Calculated properties

When La8As4PSe3 in R-3m, #166 is calculated with r²SCAN+rVV10, the unscreened plasma energy of free electrons is 3.84 eV, the lowest plasmon is 1.28 eV, the width of clear window above plasmon is 0.44 eV, the sunlight absorbed by an opaque piece is 63 %, the daylight through a 10 nm film is 56 % and the width of hyperbolic range is 0.00 eV.
When RhPd3Sn2 in Pmc21, #26 is calculated with DFT (r2SCAN), the unscreened plasma energy of free electrons is 3.22 eV, the least unscreened plasma energy over polarisations is 2.55 eV, the plasmonic quality −ε1/ε2 at 633 nm is 0.31, the sunlight absorbed by an opaque piece is 40 %, the daylight through a 10 nm film is 29 % and the width of hyperbolic range is 0.00 eV.